Simulation summary

We ran optB86b-vdW on a parallel bilayer of GaSe-type AlS on GaS sliding from AbbA BccB to AbbA CaaC stacking (sites lettered from the bottom, anions in capitals, strained to a common lattice) (remark: not checked against measurements; this method probably binds layers somewhat too strongly) and found that its interlayer binding energy (in AbbA CaaC stacking) is 19.40 meV/Å², its sliding barrier (out of AbbA CaaC stacking) is 13.11 meV per unit cell, its sliding barrier per area (out of AbbA CaaC stacking) is 1.184 meV/Å² and its sliding barrier (out of AbbA BccB stacking) is 12.67 meV per unit cell.

When a 3-layer stack of MoSi2N4 in AbBcBbA BcCaCcB CbBaBbC stacking (sites lettered from the bottom, anions in capitals) is calculated with rev-vdW-DF2 (remark: not checked against measurements; this method probably binds layers somewhat too strongly), the binding energy per interface between layers is 24.17 meV/Å².

We ran optB86b-vdW on a bilayer of WSiGeN4 (N-Si-N-W-N-Ge-N from the bottom) on WSi2N4 sliding from AbBcBbA BcCaCcB to AbBcBbA CaAbAaC stacking (sites lettered from the bottom, anions in capitals, strained to a common lattice) (remark: not checked against measurements; this method probably binds layers somewhat too strongly) and found that its interlayer binding energy (in AbBcBbA BcCaCcB stacking) is 27.38 meV/Å², its sliding barrier (out of AbBcBbA BcCaCcB stacking) is 12.67 meV per unit cell, its sliding barrier per area (out of AbBcBbA BcCaCcB stacking) is 1.702 meV/Å² and its sliding barrier (out of AbBcBbA CaAbAaC stacking) is 12.63 meV per unit cell.

When a HfSSe/HfS2 van der Waals bilayer sliding from AbC AcB to AbC BaC stacking, upper HfSSe layer with Se facing HfS2, S facing vacuum and Hf in between (sites lettered from the bottom, anions in capitals, strained to a common lattice) is calculated with r²SCAN+rVV10 (remark: not checked against measurements), the interlayer binding energy in AbC AcB stacking is 16.49 meV/Å², the interlayer sliding energy barrier Eb from AbC AcB stacking order is 13.28 meV per unit cell, the sliding energy barrier per unit area, starting from AbC AcB stacking is 1.147 meV/Å², the interlayer sliding energy barrier Eb from AbC BaC stacking order is 11.00 meV per unit cell and the peak interlayer shear stress out of AbC AcB stacking is 264 MPa.

When a bilayer of WSiGeN4 (N-Si-N-W-N-Ge-N from the bottom) sliding from AbBcBbA BcCaCcB to AbBcBbA CaAbAaC stacking (sites lettered from the bottom, anions in capitals) is calculated with optB86b-vdW (remark: not checked against measurements; this method probably binds layers somewhat too strongly), the interlayer binding energy (in AbBcBbA CaAbAaC stacking) is 27.17 meV/Å², the sliding barrier (out of AbBcBbA CaAbAaC stacking) is 16.34 meV per unit cell, the sliding barrier per area (out of AbBcBbA CaAbAaC stacking) is 2.157 meV/Å² and the sliding barrier (out of AbBcBbA BcCaCcB stacking) is 10.58 meV per unit cell.

When a bilayer of GaSe-type GaInSe2 (Se-In-Ga-Se from the bottom) on SnSe2 sliding from AbC AbbA to AbC BccB stacking (sites lettered from the bottom, anions in capitals, strained to a common lattice) is calculated with r²SCAN+rVV10 (remark: not checked against measurements), the interlayer binding energy (in AbC AbbA stacking) is 15.41 meV/Å², the sliding barrier per unit cell out of AbC AbbA stacking is 16.18 meV per unit cell, the energy barrier per interface area for sliding out of AbC AbbA stacking is 1.264 meV/Å² and the energy barrier to sliding out of AbC BccB stacking is 15.48 meV per unit cell.

We ran r²SCAN+rVV10 on monolayer HfS2 on a polar monolayer of CuBiP2S6 (√3×√3 on 1×1 cells, rotated by 30°, the polar layer strained to fit, the polar layer's dipole towards HfS2, which lies on its side with the Cu) (remark: not checked against measurements) and found that its binding energy between the layers is 17.34 meV/Å², its perpendicular distance between facing atomic planes of neighbouring layers is 3.080 Å, its change in electrostatic potential from the vacuum below to the vacuum above is 0.311 V and its transferred electron density Δn from the polar layer to HfS2 is 0.34 ×10¹² cm⁻².

When a bilayer of MoSiGeN4 (N-Ge-N-Mo-N-Si-N from the bottom) on MoSi2N4 sliding from AbBcBbA BaAcAaB to AbBcBbA CbBaBbC stacking (sites lettered from the bottom, anions in capitals, strained to a common lattice) is calculated with DFT (LDA) (remark: not checked against measurements; the LDA lacks long-range dispersion), the interlayer binding energy (in AbBcBbA BaAcAaB stacking) is 11.97 meV/Å².

When a bilayer of GaSe-type Ga2SeTe (Se-Ga-Ga-Te from the bottom) sliding from AbbA BccB to AbbA CaaC stacking (sites lettered from the bottom, anions in capitals) is calculated with DFT (LDA) (remark: not checked against measurements; the LDA lacks long-range dispersion), the interlayer binding energy (in AbbA BccB stacking) is 10.01 meV/Å².

We ran rev-vdW-DF2 on a 6-layer stack of BN in Ab Bc Ca Bc Ca Ab stacking (sites lettered from the bottom, anions in capitals) (remark: not checked against measurements; this method probably binds layers somewhat too strongly) and found that its binding energy per interface between layers is 21.42 meV/Å².